DFT results

Q: What does r2SCAN+U, at 300 K with vibrations give for AlCr(BO3)2 [R-3]?
A: The r2SCAN+U volume at 300 K including vibrational effects is 8.38 Å3/atom.

Q: What does r2SCAN+U, at 300 K with vibrations give for AlCrWO6 [P42nm]?
A: The r2SCAN+U volume at 300 K including vibrational effects is 10.09 Å3/atom.

Q: What does r2SCAN+U, at 300 K with vibrations give for MnU2O6 [P42/mnm]?
A: The r2SCAN+U volume at 300 K including vibrational effects is 14.26 Å3/atom.

Task: estimate the r2SCAN+U, at 300 K with vibrations result for NiAlCrO4 [P4122].
Answer: r2SCAN+U volume at 300 K including vibrational effects 9.82 Å3/atom